- Mo at the Σ9 (114)[1-10] symmetric tilt grain boundary in bcc W, substituting for W, 1.17 solute atoms per nm²: PBEsol + spin-orbit coupling + Landauer transport (remark: the same calculation in r2SCAN missed its lab check on pure metals' clean boundaries; may not be converged) solute-induced increase in specific grain boundary resistance -0.020 fΩ m², area-normalized resistance 1.58 fΩ m², average electron reflection coefficient 56.0 %, Landauer conductance divided by cross-sectional area 0.3546 ×10¹⁵ S/m²
- GaAs, Be–vacancy complex (Be_{Ga}–V_{As}), total magnetic moment 1 μB for q = -1 and 0 μB for q = -2: HISS (remark: one charge is never the lowest (negative U); the pair isn't bound at some charges; such values missed their lab check) Franck-Condon photoionization energy for electron release from charge -2 0.95 eV, vertical emission energy for radiative hole capture at charge state -2 0.77 eV
- gas-phase dissociation Sc(allyl)3 → Sc(allyl)2 + allyl: B2GP-PLYP-D3(BJ)//ωB97X-D3(BJ) (remark: not checked against measurements) D_0 3.17 eV
- B4C (Cm, monoclinic), P at an interstitial site: DFT (r2SCAN) Bader charge on P for defect charge state q = +1 -1.01 e
- HfS2 under HfSSe (Se-Hf-S from the bottom), AbC BaC-stacked bilayer, stacking notation starts at the bottom, capitals mark anions, common in-plane lattice imposed on the layers: rev-vdW-DF2 (remark: not checked against measurements) electrostatic potential of the top vacuum region relative to the bottom one -66.9 mV, rigid-layer shear mode frequency 12.7 1/cm, layer-breathing phonon frequency with the layers treated as rigid 29.7 1/cm
- Si2N2O, recoiling Si atom, sinoite structure, axes c < b < a, bonded to 3 N and 1 O, 200-atom cell at 0 K, kicked along [-0.32 1 -0.84], 36° from pointing at a bonded neighbour, on a line that passes 1.0 Å from the O atom 3.6 Å ahead, one trajectory after a recoil of 61.6 eV: r2SCAN molecular dynamics excess potential energy over the defect-free crystal at t = 413.66 fs 21.71 eV, excess potential energy over the defect-free crystal at t = 619.76 fs 15.85 eV
- SiO2(101) (α-cristobalite, single SiOH: 4.9 nm⁻²), O atom (in C9H24N3O3Zr; bonded to H and O) of the adsorbed product of the step O-Zr(NEtMe)3* + O3 → O-Zr(NEtMe)2(NMeCHMe-OOOH)* (earlier: Zr(NEtMe)4 binds at O-H and loses NEtMe as HNEtMe), adsorbed at a surface density of 0.61 × 10¹⁴ per cm²: r2SCAN ΔSCF on r2SCAN+rVV10 geometries (remark: not checked against measurements; the product may have lower forms; less sure, as electrons probably drifted into a level that the hole pulls down) O 1s binding energy shift relative to O bonded to O in gas-phase O3 -2.45 eV, final-state part of ΔBE(O 1s) vs. O bonded to O in O3(g) -1.70 eV
- a shorted capacitor of tetragonal (P4mm) PbZr0.5Ti0.5O3 (001) between TiC(001) electrodes, 16 cation planes thick, ending in (Zr,Ti)O2 below and PbO above, ordered alloy, rock-salt TiC strained to fit the film, abrupt single-domain model, polarized toward the top interface: PBEsol on r2SCAN+rVV10 geometries (remark: not checked against measurements; the electrode is strained by up to 7.7%; carriers spilled into the film in r2SCAN+rVV10, so barriers and fields reflect a pinned band edge, not the interface) out-of-plane internal field E_int in the film (positive if parallel to the polarization) -3.1 MV/cm
- hydroxylated monoclinic ZrO2(-111), with 4.5 bridging OH per nm², O atom (bonded to C, and to Zr of the surface) of intact adsorbed tricarbonyl(1,3-cyclohexadiene)ruthenium, coverage 0.75 per nm²: PBEsol ΔSCF on r2SCAN+rVV10 geometries (remark: its lab check passed, but had no case like this) binding energy E_b of the oxygen 1s level with respect to the vacuum level of the surface without adsorbates (calibrated to one measured line) 538.64 eV, ΔBE(O 1s) vs. the substrate peak 3.81 eV
- rutile SnO2 (P4_2/mnm, tetragonal), Sn-site Mo, charge +1, spin 1/2, about D2h symmetry, nucleus: Sn with 6 O at 2.05 to 2.10 Å, 3.21 Å from the atom with the most spin, mean of 2 alike: DD-PBE0 on HSE06 geometries (remark: the isotropic part lacks core polarization) ¹¹⁹Sn isotropic hyperfine parameter -893 MHz, ¹¹⁹Sn dipolar hyperfine coupling T (A∥ = a_iso + 2T) -15.0 MHz
- θ-Al2O3, N–vacancy complex (N_{O}–V_{Al}), charge -1, spin 1/2, on the Al site with 4 O at a mean 1.77 Å and the O site with 3 Al at a mean 1.79 Å, about C1 symmetry, nucleus: O with 1 N at 1.35 Å and 1 Al at 1.95 Å, 1.35 Å from the atom with the most spin: hybrid DFT (HSE06) (remark: this charge is never the stable one) smallest-magnitude principal value of the ¹⁷O hyperfine tensor 17.8 MHz, intermediate-magnitude principal value of the ¹⁷O hyperfine tensor 20.2 MHz, principal component of A(¹⁷O) with the largest absolute value -145 MHz, A_iso^core(¹⁷O) 44.6 MHz
- monoclinic HfO2, Sc–W complex (Sc_{Hf}–W_{Hf}), charge -1, spin 1, about C1 symmetry, nucleus: Hf with 7 O at 2.04 to 2.24 Å, 3.41 Å from the atom with the most spin: hybrid DFT (HSE06) (remark: hardly checked against measurements for such a metal; the isotropic part lacks core polarization) Hf-177 isotropic HFCC 5.55 MHz, ¹⁷⁷Hf anisotropic hyperfine parameter b (A∥ = a + 2b) 0.20 MHz
- Cl_O defect in a-Ga-Zn-O (Ga/Zn = 1/1), site average, E_F at the conduction-band edge, referenced to ½Cl2 and ½O2: HISS (remark: a learned potential made the glass; not checked against measurements) defect formation energy E^f[X^q] for q = +1 2.86 eV
- reaction between surface-bound SiH4 and one bromine adatom that leaves SiH3 and HBr adsorbed on the Si-terminated (10-11) face of hexagonal MoSi2: harmonic transition-state theory on r2SCAN+rVV10//rev-vdW-DF2 (remark: the same calculation in rev-vdW-DF2 missed its lab check on barriers) log10 of the reverse reaction rate per site in s⁻¹ at unit coverages and 300 °C 1.4
- amorphous In-Ga-Zn-O (In:Ga:Zn = 2:1:3), In atom (with a share of the trapped electrons; neighbours O at 2.10, 2.16, 2.18 and 2.20 Å; nearest metal Zn at 3.10 Å; 1.94 Å from the defect) at an O vacancy (charge 0; the missing O was bonded to 3 In and 1 Zn; nearest metals Zn at 1.9 Å, In at 1.9 Å, In at 2.1 Å, In at 2.3 Å and Ga at 3.3 Å): LAK ΔSCF on r2SCAN geometries (remark: not checked against measurements; a learned potential made the glass) core-electron binding energy shift ΔCEBE of In 3d from the In mean in the defect-free film -0.36 eV
- am-InGaZnO4, In atom (bonded to 5 O and 1 H; to 6 O without the defect; 1.83 Å from the defect) at an O vacancy holding one H (charge -1; as H on metal; the missing O was bonded to 3 In and 1 Zn; nearest metals In at 2.1 Å, In at 2.1 Å, In at 2.4 Å, Zn at 2.4 Å and Zn at 3.0 Å): DFT (r2SCAN) (remark: not checked against measurements; a learned potential made the glass; it may ionize in a larger cell; metals trap two of the electrons, and in HSE06 such forms are almost never as stable as charge +1; without the cell's charged background, about 0.2 eV higher per unit of positive charge; with the core hole its sign may differ) initial-state ΔBE(In 1s) vs. the In mean in the defect-free film -0.02 eV, initial-state contribution to the In 1s binding energy shift, referenced to the same atom with no defect present 0.07 eV